- CaMg5Sn6, (010) film, about 14 Å thick ({110} on the underlying tetragonal axes), with Ag for the outermost Mg: r²SCAN (remark: doubtful) density of states within about 0.2 eV of the Fermi level 0.368 states/eV per atom
- stannite Cu$_{2}$CoSnSe$_{4}$, bismuth-on-tin substitution ($\mathrm{Bi_{Sn}}$), 1 in 4: MACE-MPA-0 (machine-learned potential) substitution energy 0.61 eV
- Ru$_{4}$NiGe$_{5}$ [C2/m, monoclinic]: HSE06 volume 13.3 Å³ per atom
- RuIr$_{3}$ [P6$_{3}$/mmc, hexagonal], chromium-on-ruthenium substitution ($\mathrm{Cr_{Ru}}$), 1 in 6: PBEsol+DMFT largest lasting moment of a d shell in the paramagnet 0.387 μB, largest instantaneous moment of a d shell 2.098 μB
- ordered In$_{0.5}$Al$_{0.5}$Bi [I-42d, tetragonal], germanium-on-indium substitution ($\mathrm{Ge_{In}}$), 1 in 8: PET-MAD-S 1.6 (machine-learned potential) substitution energy 0.83 eV
- ScZrRh$_{2}$(110) slab [Fm-3m, cubic], 11.4 Å film: TM density of states within about 0.2 eV of the Fermi level 0.561 states/eV per atom
- TaTiMn$_{4}$Al$_{2}$ [P4/mmm, tetragonal]: r²SCAN (remark: doubtful) volume 14.5 Å³ per atom
- FeCo2Ni [P4mm], (110) surface, 7.0 Å film: HISS calculated band gap 0.00 eV
- Cu$_{2}$FeSiSe$_{4}$ [Fmm2, orthorhombic]: vdW-DF-cx largest spin moment on one atom 3.222 μB
- Nb$_{2}$FePd(110) slab [P4/mmm, tetragonal], 4.0 Å film: HISS (remark: doubtful: it includes the strain energy of another functional's geometry) surface energy 2.38 J/m²
- Ba$_{2}$SnTe$_{3}$ [C2/c, monoclinic]: HISS calculated smallest direct gap 2.454 eV, hole mass (harmonic mean over directions) 0.957 m_e
- Fr$_{2}$ScInBr$_{6}$ [Fm-3m, cubic], zinc-on-indium substitution ($\mathrm{Zn_{In}}$), 1 in 4: r²SCAN (remark: doubtful) substitution energy 1.43 eV